Computed values

* β-Si3N4(0001) with 6.0 NH2 and 6.0 NH per nm², reaction N-H* + Si(OEt)4 → N-Si(OEt)3* + EtOH (first ligand exchange), 1.50 nm² cell: RPBE//r2SCAN+rVV10 (remark: r2SCAN+rVV10 missed its lab check on barriers; a higher saddle may lie on the way) activation barrier (from the adsorbed state) 1.87 eV, transition-state energy (relative to the separated reactants) 2.16 eV, reverse barrier (from the adsorbed products) 0.95 eV, overall barrier (largest rise from any state to a later one, desorption included) 2.16 eV
* AlN(0001), with NH2 on three in four of the top Al atoms and NH3 on the rest, reaction Mo(CO)6 → Mo(CO)5* + CO, 1.00 nm² cell: HSE06-D3(BJ)//r2SCAN+rVV10 (remark: r2SCAN+rVV10 missed its lab check on barriers; the polar slab has an unscreened field) activation barrier (from the adsorbed state) 1.37 eV, transition-state energy (relative to the separated reactants) 0.89 eV
* bare W(110), reaction Ru(EtCp)(NC4H4) → Ru(EtCp)* + NC4H4* (Ru(EtCp)(NC4H4) = (ethylcyclopentadienyl)(pyrrolyl)ruthenium), 1.13 nm² cell: optB88-vdW//r2SCAN+rVV10 (remark: r2SCAN+rVV10 missed its lab check on barriers; a higher saddle may lie on the way; crowded by its periodic images; the adsorbed molecule has a nearly broken bond) activation barrier (from the adsorbed state) 1.06 eV
* otherwise H-covered Si(110), reaction BH3(g) → BH2* + H* (dissociative adsorption; BH2 goes to the Ge atom and H to the Si atom) at two bonded surface atoms (bare Si and bare Ge), 1.25 nm² cell: HSE06-D3(BJ)//r2SCAN+rVV10 with a CCSD(T) cluster correction (remark: r2SCAN+rVV10 missed its lab check on barriers) activation barrier (from the adsorbed state) 0.01 eV, transition-state energy (relative to the separated reactants) -1.44 eV, reverse barrier 0.44 eV
* Si(100)-(2×1), with one H on each dimer atom, reaction RuCpEt(CO)2 → Ru(C5H5)(CO)2* + Et* (opening one of the surface's Si-Si bonds; RuCpEt(CO)2 = dicarbonyl(cyclopentadienyl)(ethyl)ruthenium), 1.18 nm² cell: HSE06-D3(BJ)//r2SCAN+rVV10 (remark: r2SCAN+rVV10 missed its lab check on barriers) activation barrier (from the adsorbed state) 2.22 eV, transition-state energy (relative to the separated reactants) 1.59 eV
* organosilicate glass (SiCOH) with one methyl group to each Si (modelled as Si22C22O33H66), reaction Si-O + H2O → Si-OH + H-O of one molecule with one Si-O bond, at the bond with the lowest transition state found: r2SCAN on r2SCAN+rVV10 geometries (remark: barely checked against measurements; the glass is a bond-switching model; probably about 0.2 eV too low, to judge by coupled cluster on molecules) activation barrier (from the molecule's lowest state beside the bond) 1.29 eV
* hydrogenated a-SiCN containing 39 atom % H (Si$_{36}$N$_{22}$C$_{28}$H$_{54}$ supercell), reaction Si-CH3 + H2 → Si-H + CH4 of one molecule with one Si-CH3 bond, at the bond with the lowest transition state found: PBE0-D3(BJ) on r2SCAN+rVV10 geometries (remark: barely checked against measurements; the glass is a bond-switching model; probably about 0.2 eV too low, to judge by coupled cluster on molecules) activation barrier (from the molecule's lowest state beside the bond) 2.68 eV
* bare Ge(001)-2×1 surface, reaction C2H2(g) → C2H2* (addition to dangling bonds; one C atom bonds to each site) at neighbouring atoms of two dimers in one row (bare Ge and bare Ge), 2.56 nm² cell: r2SCAN+rVV10 (remark: this method missed its lab check on barriers) activation barrier (from the adsorbed state) 0.79 eV, transition-state energy (relative to the separated reactants) 0.26 eV, reverse barrier 0.52 eV
* α-cristobalite SiO$_{2}$(101) with 4.9 Q3 silanols (single Si-OH) per nm², reaction Zr-O-H* + HfCl4 → Zr-O-HfCl3* + HCl (next cycle's ligand exchange; following O-H* + ZrCl4 → O-ZrCl3* + HCl and then O-ZrCl3* + H2O → O-ZrCl2(OH)* + HCl and then O-ZrCl2(OH)* + H2O → O-ZrCl(OH)2* + HCl and then O-ZrCl(OH)2* + H2O → O-Zr(OH)3* + HCl; the grafted Zr is bonded to one O and one OH of the surface), 1.63 nm² cell: ωB97M-V//r2SCAN+rVV10 (remark: r2SCAN+rVV10 missed its lab check on barriers; a lower path may exist) activation barrier (from the adsorbed state) 1.37 eV, transition-state energy (relative to the separated reactants) -0.82 eV, reverse barrier (from the adsorbed products) 0.06 eV, overall barrier (largest rise from any state to a later one, desorption included) 1.53 eV
* H-covered Si0.75Ge0.25(001)-2×1, strained to the lattice of Si (−1.0%), reaction SiH4(g) + H* → SiH3* + H2(g) (exchange with a surface group; the molecule's Si atom gives one of its own H atoms to the leaving group, and takes the surface's) at a surface Si atom, 2.36 nm² cell: RPBE//r2SCAN+rVV10 (remark: not checked against measurements; one random arrangement of the alloy) activation barrier (from the adsorbed state) 2.34 eV, transition-state energy (relative to the separated reactants) 2.52 eV, reverse barrier (from the adsorbed products) 2.51 eV, overall barrier (largest rise from any state to a later one, desorption included) 2.52 eV
* hydroxylated rutile SnO2(110), with 4.7 terminal OH and 4.7 bridging OH per nm², reaction O-Sn(NMe2)3* → O-SnH(NMe2)2* + MeN=CH2 (β-hydride elimination; following O-H* + Sn(NMe2)4 → O-Sn(NMe2)3* + HNMe2; the grafted Sn is bonded to one O and one OH of the surface), 1.29 nm² cell: HSE06-D3(BJ)//r2SCAN+rVV10 (remark: not checked against measurements; a lower path may exist; other bonds change too; sensitive to the slab's thickness) activation barrier (from the start of the path) 1.97 eV, reverse barrier (from the adsorbed products) 1.11 eV
* non-crystalline HfO$_{2}$ with 6.7 surface OH groups per square nanometer, reaction HfCp2Me2 → Hf(C5H5)2Me* + Me* (HfCp2Me2 = bis(cyclopentadienyl)dimethylhafnium), 1.19 nm² cell: HSE06-D3(BJ)//r2SCAN+rVV10 (remark: r2SCAN+rVV10 missed its lab check on barriers; a lower path may exist; one patch of a glass that a learned potential made) activation barrier (from the adsorbed state) 1.39 eV, transition-state energy (relative to the separated reactants) -0.11 eV
* GaN(10-10), with one F on each top Ga and one H on each top N, etch step *GaF + *N + HF(g) + H2O(g) → *GaF-F + *N-H + H2O(g) (HF splitting its H-F bond over GaF and N, with H2O as the proton's relay), 0.99 nm² cell: HSE06-D3(BJ)//r2SCAN+rVV10 (remark: not checked against measurements) activation barrier (from the adsorbed state) 2.51 eV, transition-state energy (relative to the separated reactants) 1.31 eV, reverse barrier (from the adsorbed products) 0.15 eV
* non-crystalline Al$_{2}$O$_{3}$ with 7.2 surface OH groups per square nanometer, reaction O-H* + InCp → O-In* + CpH (InCp = (cyclopentadienyl)indium), 1.11 nm² cell: HSE06-D3(BJ)//r2SCAN+rVV10 (remark: r2SCAN+rVV10 missed its lab check on barriers; one patch of a glass that a learned potential made; the adsorbed molecule has a nearly broken bond; the slab has a lower form) activation barrier (from the adsorbed state) 0.84 eV
* bare Al(111) surface, etch step HF(g) → F (on 1 Al) + H (on 3 Al) (HF breaking its H-F bond), 1.10 nm² cell: r2SCAN+rVV10 (remark: not checked against measurements) activation barrier (from the adsorbed state) 0.23 eV, transition-state energy (relative to the separated reactants) 0.07 eV, reverse barrier 1.34 eV
* amorphous WO$_{3}$ with 4.1 OH/nm² (model of the native oxide on W), reaction O-H* + Hf(NMe2)4 → O-Hf(NMe2)3* + HNMe2 (with further changes of bonds; Hf(NMe2)4 = tetrakis(dimethylamido)hafnium), 1.46 nm² cell: r2SCAN+rVV10 (remark: this method missed its lab check on barriers; from a constrained structure, not a true saddle; one patch of a glass that a learned potential made) activation barrier (from the adsorbed state) 0.55 eV, transition-state energy (relative to the separated reactants) -1.40 eV